gaseous GeMe3(NMe2); PBE0-D3(BJ); shortest Ge-C distance, centre to ligand 1.945 angstrom; maximum centre–ligand Ge–C bond distance 1.956 angstrom; Ge-N bond length (central atom to ligand) 1.853 angstrom; IAO charge on the central Ge 1.11 e; net Bader charge on the Ge center 1.75 e
gaseous GeMe3(CH2Ph), name: (benzyl)trimethylgermane; ωB97X-D3(BJ); shortest Ge–C bond length (central atom to ligand) 1.951 angstrom; longest Ge–C distance from the central atom to a ligand 1.971 angstrom; narrowest C–Ge–C angle 109 °; largest C–Ge–C bond angle 110 °
gaseous Ge(vinyl)4⁺, doublet, rearranged, cation of: tetravinylgermane; ωB97X-D3(BJ); closest Ge-C distance 1.893 angstrom
gaseous GeMe3(iBu); PBE0-D3(BJ); shortest Ge-C distance, centre to ligand 1.954 angstrom; maximum centre–ligand Ge–C bond distance 1.965 angstrom; IAO charge on the central Ge 1.00 e; net Bader charge on the Ge center 1.60 e
gaseous Ge(allyl)2⁺, doublet, cation of: bis(allyl)germanium; ωB97X-D3(BJ); shortest Ge–C bond length (central atom to ligand) 2.060 angstrom; longest Ge–C distance from the central atom to a ligand 3.610 angstrom; allyl-Ge-allyl angle 90 degrees
gaseous GeMe3(acac), acac: acetylacetonato; PBE0-D3(BJ); shortest Ge-C distance, centre to ligand 1.932 angstrom; maximum centre–ligand Ge–C bond distance 1.949 angstrom; shortest Ge-O distance, centre to ligand 1.851 angstrom; maximum centre–ligand Ge–O bond distance 2.736 angstrom; IAO charge on the central Ge 1.23 e; net Bader charge on the Ge center 1.83 e
gaseous GeMe3Et⁺, doublet, cation of: ethyltrimethylgermane; ωB97X-D3(BJ); shortest Ge–C bond length (central atom to ligand) 1.923 angstrom; longest Ge–C distance from the central atom to a ligand 2.316 angstrom; narrowest C–Ge–C angle 98 °; largest C–Ge–C bond angle 118 °
gaseous Ge(allyl)Me3, name: (allyl)trimethylgermane; ωB97X-D3(BJ); shortest Ge–C bond length (central atom to ligand) 1.953 angstrom; longest Ge–C distance from the central atom to a ligand 3.754 angstrom; ∠C–Ge–C 110 °; smallest C-Ge-allyl angle 90 degrees; largest C-Ge-allyl angle 135 degrees
gaseous GeMe3(NHMe), name: trimethyl(methylamino)germane; ωB97X-D3(BJ); shortest Ge–C bond length (central atom to ligand) 1.947 angstrom; longest Ge–C distance from the central atom to a ligand 1.957 angstrom; interatomic distance d(Ge-N) 1.849 angstrom; narrowest C–Ge–C angle 109 °; largest C–Ge–C bond angle 112 °; min ∠C-Ge-N 106 °
gaseous GeMe(CF3), name: methyl(trifluoromethyl)germanium; ωB97X-D3(BJ); shortest Ge–C bond length (central atom to ligand) 1.972 angstrom; longest Ge–C distance from the central atom to a ligand 2.066 angstrom; ∠C–Ge–C 92 °
gaseous GeCp2; PBE0-D3(BJ); shortest Ge-C distance, centre to ligand 2.344 angstrom; maximum centre–ligand Ge–C bond distance 2.733 angstrom; IAO charge on the central Ge 0.59 e; net Bader charge on the Ge center 0.90 e
gaseous GeMe3(Me-amd), name: (N,N'-dimethylacetamidinato)trimethylgermane; ωB97X-D3(BJ); shortest Ge–C bond length (central atom to ligand) 1.945 angstrom; longest Ge–C distance from the central atom to a ligand 1.960 angstrom; shortest Ge–N bond length (central atom to ligand) 1.884 angstrom; longest Ge–N distance from the central atom to a ligand 2.795 angstrom; narrowest C–Ge–C angle 108 °; largest C–Ge–C bond angle 114 °
gaseous GeMe2(CF3)⁻, singlet, anion of: dimethyl(trifluoromethyl)germanium; ωB97X-D3(BJ); shortest Ge–C bond length (central atom to ligand) 2.029 angstrom; longest Ge–C distance from the central atom to a ligand 2.086 angstrom; narrowest C–Ge–C angle 93 °; largest C–Ge–C bond angle 97 °
gaseous Ge(allyl)2; PBE0-D3(BJ); shortest Ge-C distance, centre to ligand 2.054 angstrom; maximum centre–ligand Ge–C bond distance 3.971 angstrom; IAO charge on the central Ge 0.42 e; net Bader charge on the Ge center 0.79 e
gaseous GeMe3(hfac), hfac: hexafluoroacetylacetonato; PBE0-D3(BJ); shortest Ge-C distance, centre to ligand 1.926 angstrom; maximum centre–ligand Ge–C bond distance 1.937 angstrom; shortest Ge-O distance, centre to ligand 1.869 angstrom; maximum centre–ligand Ge–O bond distance 3.015 angstrom; IAO charge on the central Ge 1.22 e; net Bader charge on the Ge center 1.80 e
gaseous Ge(allyl)Cl3⁻, doublet, anion of: (allyl)trichlorogermane; ωB97X-D3(BJ); shortest Ge–C bond length (central atom to ligand) 1.989 angstrom; longest Ge–C distance from the central atom to a ligand 3.798 angstrom; shortest Ge–Cl bond length (central atom to ligand) 2.231 angstrom; longest Ge–Cl distance from the central atom to a ligand 2.390 angstrom; narrowest Cl–Ge–Cl angle 101 °; largest Cl–Ge–Cl bond angle 153 °
gaseous GeMe3Cl⁻, doublet, in loosely held pieces, anion of: chlorotrimethylgermane; ωB97X-D3(BJ) (remark: the ion is at best metastable); closest Ge-C distance 1.959 angstrom; interatomic distance d(Ge-Cl) 3.796 angstrom
gaseous GeCp2⁻, doublet, rearranged, anion of: bis(cyclopentadienyl)germanium; ωB97X-D3(BJ); closest Ge-C distance 2.149 angstrom
gaseous GeMe3(NHtBu); PBE0-D3(BJ); shortest Ge-C distance, centre to ligand 1.947 angstrom; maximum centre–ligand Ge–C bond distance 1.957 angstrom; Ge-N bond length (central atom to ligand) 1.846 angstrom; IAO charge on the central Ge 1.11 e; net Bader charge on the Ge center 1.76 e